compound  case  method  calculated electronic band gap [eV]
S1 Se1 Sn1  2D sheet  HSE06  1.69